- SiAs2O4F2 (P1): DFT-PBE enthalpy of formation -1.99 eV atom⁻¹
- hexagonal Mn₃MgTe₄ (P6₃/mmc, #194): DFT-r2SCAN enthalpy of formation -0.66 eV atom⁻¹
- trigonal In₂MgS₄ (P3m1, #156): DFT-r2SCAN enthalpy of formation -0.97 eV atom⁻¹
- Co5Pd (R32): DFT-r2SCAN enthalpy of formation 0.07 eV atom⁻¹
- tetragonal Al₂Be₉P₈ (P4̄, #81): DFT-r2SCAN enthalpy of formation -0.39 eV atom⁻¹
- WC-type TaC (P-6m2): DFT-r2SCAN enthalpy of formation -0.26 eV atom⁻¹ [experiment: TaC (Fm-3m): formation enthalpy -144.63 kJ/mol (298 K)]
- orthorhombic CaGeF₆ (Pna2₁, #33): DFT-r2SCAN enthalpy of formation -3.28 eV atom⁻¹
- hexagonal BaKP (P6₃/mmc, #194): LAK enthalpy of formation -0.85 eV atom⁻¹
- hexagonal PdMgY (P6̄2m, #189), nonmagnetic calculation: DFT-r2SCAN enthalpy of formation -0.69 eV atom⁻¹
- orthorhombic TiScFeS₄ (Imma, #74): DFT-r2SCAN enthalpy of formation -1.49 eV atom⁻¹
- tetragonal V₃Ca₂O₅ (P4₂/m, #84): DFT-r2SCAN enthalpy of formation -2.57 eV atom⁻¹
- orthorhombic AuNbGe (Pnma, #62): DFT-r2SCAN enthalpy of formation -0.13 eV atom⁻¹
- hexagonal AlFe₃NbTi (P6₃mc, #186): DFT-r2SCAN enthalpy of formation -0.25 eV atom⁻¹
- tetragonal TaN (I4/mcm, #140): DFT-r2SCAN enthalpy of formation -0.86 eV atom⁻¹ [experiment: TaN (phase not stated): formation enthalpy -243.3 kJ/mol (298 K)]
- orthorhombic Al₂Cu₉Li₅Si₄ (Pmm2, #25): DFT-r2SCAN enthalpy of formation -0.22 eV atom⁻¹
- triclinic Mo₃Cr₈Li₅O₁₉ (P1, #1): PBE0 enthalpy of formation -2.16 eV atom⁻¹